Al-doped rutile TiO2 with 2 Al replacing Ti and 1 O vacancy per 16 formula units (lowest arrangement found, (101) film strained 50% of the way to the lattice of MoO2, space group P1) was studied in PBEsol (remark: not checked against measurements; the rutile cell can't hold a distortion that may lower it; for one orientation of the dopants), where its lowest zone-center optical phonon (47-atom cell, no LO-TO splitting) equals 75 cm-1 and its highest zone-center optical phonon (47-atom cell, no LO-TO splitting) equals 864 cm-1.
Within PBEsol, a (110) superlattice of rutile TiO2 and GeO2 (2 and 1 cation planes in turn, stress-free, space group Cmmm) (remark: not checked against measurements) is found to have a lowest zone-center optical phonon (36-atom cell, no LO-TO splitting) of 48 cm-1 and a highest zone-center optical phonon (36-atom cell, no LO-TO splitting) of 808 cm-1.
Within PBEsol, TiO2:Sr,H (rutile, 1 Sr_Ti + 2 H_i in 16 f.u.) (lowest arrangement found, stress-free, space group P1) (remark: not checked against measurements; the rutile cell can't hold a distortion that may lower it) is found to have a lowest zone-center optical phonon (50-atom cell, no LO-TO splitting) of 59 cm-1 and a highest zone-center optical phonon (50-atom cell, no LO-TO splitting) of 3235 cm-1.
Within PBEsol, a perovskite BaTiO3 supercell of 8 formula units with 1 Ba removed and 2 H added interstitially (lowest arrangement found, stress-free, space group P1) (remark: not checked against measurements) is found to have a lowest zone-center optical phonon (41-atom cell, no LO-TO splitting) of 78 cm-1 and a highest zone-center optical phonon (41-atom cell, no LO-TO splitting) of 3575 cm-1.
Within PBEsol, rutile TiO2 with 1 Ti replaced by Al and 1 O by F in a supercell of 8 formula units (lowest arrangement found, (101) film clamped to the lattice of SnO2, space group P1) (remark: not checked against measurements; for one orientation of the dopants) is found to have a lowest zone-center optical phonon (24-atom cell, no LO-TO splitting) of 59 cm-1 and a highest zone-center optical phonon (24-atom cell, no LO-TO splitting) of 792 cm-1.
a periodic stack of TiO2 and SiO2 (001) layers sharing one rutile lattice (2 and 2 cation planes in turn, stress-free, space group P21) was studied in PBEsol (remark: not checked against measurements), where its lowest zone-center optical phonon (12-atom cell, no LO-TO splitting) equals 48 cm-1 and its highest zone-center optical phonon (12-atom cell, no LO-TO splitting) equals 856 cm-1.
Within PBEsol, rutile TiO2 with 2 Sc for Ti and 1 O vacancy in 8 formula units (lowest arrangement found, (001) film at 0% biaxial strain, space group Imm2) (remark: not checked against measurements) is found to have a lowest zone-center optical phonon (23-atom cell, no LO-TO splitting) of 110 cm-1 and a highest zone-center optical phonon (23-atom cell, no LO-TO splitting) of 815 cm-1.
Within PBEsol, an anatase TiO2 supercell of 24 formula units with 2 Ti replaced by Sc and 1 O vacancy (lowest arrangement found, stress-free, space group Pmm2) (remark: not checked against measurements) is found to have a lowest zone-center optical phonon (71-atom cell, no LO-TO splitting) of 63 cm-1 and a highest zone-center optical phonon (71-atom cell, no LO-TO splitting) of 927 cm-1.
an anatase TiO2 supercell of 8 formula units with 4 O replaced by F and 1 Ti vacancy (lowest arrangement found, stress-free, space group P2) was studied in PBEsol (remark: not checked against measurements), where its lowest zone-center optical phonon (23-atom cell, no LO-TO splitting) equals 68 cm-1 and its highest zone-center optical phonon (23-atom cell, no LO-TO splitting) equals 814 cm-1.
Within PBEsol, r-TiO2 (rutile phase) ((111) film at +1% biaxial strain, space group C2) (remark: not checked against measurements) is found to have a lowest zone-center optical phonon (24-atom cell, no LO-TO splitting) of 20 cm-1 and a highest zone-center optical phonon (24-atom cell, no LO-TO splitting) of 783 cm-1.
a (110) superlattice of perovskite SrTiO3 and SrHfO3 (1 and 1 cation planes in turn, stress-free, space group P21) was studied in PBEsol (remark: not checked against measurements), where its lowest zone-center optical phonon (40-atom cell, no LO-TO splitting) equals 61 cm-1 and its highest zone-center optical phonon (40-atom cell, no LO-TO splitting) equals 826 cm-1.
Within PBEsol, BaZrO3 perovskite ((111) film at -2% biaxial strain, space group P-1) (remark: not checked against measurements) is found to have a lowest zone-center optical phonon (20-atom cell, no LO-TO splitting) of 34 cm-1 and a highest zone-center optical phonon (20-atom cell, no LO-TO splitting) of 810 cm-1.
Within PBEsol, anatase TiO2 with 2 Sc for Ti and 2 interstitial Li in 8 formula units (lowest arrangement found, stress-free, space group P-1) (remark: not checked against measurements; functionals give different space groups) is found to have a lowest zone-center optical phonon (26-atom cell, no LO-TO splitting) of 70 cm-1 and a highest zone-center optical phonon (26-atom cell, no LO-TO splitting) of 783 cm-1.
Within PBEsol, rutile TiO2 with 2 La for Ti and 1 O vacancy in 8 formula units (lowest arrangement found, (110) film clamped to the lattice of SnO2, space group P1) (remark: not checked against measurements; the rutile cell is probably only metastable; the rutile cell is partly reconstructed; for one orientation of the dopants) is found to have a lowest zone-center optical phonon (23-atom cell, no LO-TO splitting) of 65 cm-1 and a highest zone-center optical phonon (23-atom cell, no LO-TO splitting) of 871 cm-1.
a (001)-oriented anatase TiO2/ZrO2 superlattice (2 and 2 cation planes in turn, stress-free, space group P21/m) was studied in PBEsol (remark: not checked against measurements), where its lowest zone-center optical phonon (24-atom cell, no LO-TO splitting) equals 50 cm-1 and its highest zone-center optical phonon (24-atom cell, no LO-TO splitting) equals 804 cm-1.
TiO2 (anatase, 8 f.u.) with Sc on 2 of the Ti sites and 2 H in interstitial positions (lowest arrangement found, stress-free, space group P-1) was studied in PBEsol (remark: not checked against measurements), where its lowest zone-center optical phonon (26-atom cell, no LO-TO splitting) equals 69 cm-1 and its highest zone-center optical phonon (26-atom cell, no LO-TO splitting) equals 3360 cm-1.
Within PBEsol, perovskite SrSnO3 ((111) film at -2% biaxial strain, space group P21/c) (remark: not checked against measurements) is found to have a lowest zone-center optical phonon (20-atom cell, no LO-TO splitting) of 99 cm-1 and a highest zone-center optical phonon (20-atom cell, no LO-TO splitting) of 739 cm-1.
TiO2:Al,Ta (rutile, 1 Al_Ti + 1 Ta_Ti in 8 f.u.) (lowest arrangement found, (110) film at -2% biaxial strain, space group Cm) was studied in PBEsol (remark: not checked against measurements; for one orientation of the dopants), where its lowest zone-center optical phonon (24-atom cell, no LO-TO splitting) equals 60 cm-1 and its highest zone-center optical phonon (24-atom cell, no LO-TO splitting) equals 873 cm-1.
rutile TiO2 with 1 Ga for Ti and 1 Cl for O in 8 formula units (lowest arrangement found, stress-free, space group Cm) was studied in PBEsol (remark: not checked against measurements), where its lowest zone-center optical phonon (24-atom cell, no LO-TO splitting) equals 46 cm-1 and its highest zone-center optical phonon (24-atom cell, no LO-TO splitting) equals 783 cm-1.
anatase-type TiO2 with 1 Be on the Ti sublattice and 1 Be in interstitial positions per 16 formula units (lowest arrangement found, stress-free, space group P1) was studied in PBEsol (remark: not checked against measurements), where its lowest zone-center optical phonon (49-atom cell, no LO-TO splitting) equals 73 cm-1 and its highest zone-center optical phonon (49-atom cell, no LO-TO splitting) equals 895 cm-1.
Within PBEsol, anatase-phase TiO2 in which 1 Be and 2 Ta replace Ti atoms in a cell of 16 formula units (lowest arrangement found, stress-free, space group P1) (remark: not checked against measurements) is found to have a lowest zone-center optical phonon (48-atom cell, no LO-TO splitting) of 58 cm-1 and a highest zone-center optical phonon (48-atom cell, no LO-TO splitting) of 963 cm-1.
Bi-doped rutile TiO2 with 2 Bi replacing Ti and 1 O vacancy per 8 formula units (lowest arrangement found, stress-free, space group Cm) was studied in PBEsol (remark: not checked against measurements), where its lowest zone-center optical phonon (23-atom cell, no LO-TO splitting) equals 48 cm-1 and its highest zone-center optical phonon (23-atom cell, no LO-TO splitting) equals 819 cm-1.
Within PBEsol, rutile TiO2 with 1 Al for Ti and 1 Cl for O in 16 formula units (lowest arrangement found, stress-free, space group Cm) (remark: not checked against measurements; the rutile cell can't hold a distortion that may lower it) is found to have a lowest zone-center optical phonon (48-atom cell, no LO-TO splitting) of 44 cm-1 and a highest zone-center optical phonon (48-atom cell, no LO-TO splitting) of 849 cm-1.
Within PBEsol, CaTiO3 (perovskite, 8 f.u. cell, 6 Hf in place of Ti) (one quasi-random cell, stress-free, space group P1) (remark: not checked against measurements) is found to have a lowest zone-center optical phonon (40-atom cell, no LO-TO splitting) of 70 cm-1 and a highest zone-center optical phonon (40-atom cell, no LO-TO splitting) of 802 cm-1.